DFT results

1. trigonal Se: PBEsol K0 30 GPa [lab value: bulk modulus 9.1 GPa (hexagonal, 298 K)]
2. Mo4AlSe8 (space group F-43m): MACE-MPA-0 (machine-learned potential) K0 83 GPa
3. ordered Mg0.8Zn0.2Se (space group I4/m, #87): PBE+D3(BJ) K0 67 GPa
4. BiTiO3 (space group R3m, #160): MACE-MPA-0 (machine-learned potential) K0 107 GPa
5. SnSi5Ge6 (space group C2): GFN1-xTB (tight binding) K0 76 GPa
6. Cu3CS (space group Pmmm): PET-OMAD-S (machine-learned potential) K0 116 GPa
7. ordered Ga0.8In0.2As0.4Sb0.6 (space group R3m, #160): PET-MAD-S 1.6 (machine-learned potential) K0 52 GPa
8. Mn2AlBi (space group Pmn21, #31): PET-OMat-S (machine-learned potential) K0 52 GPa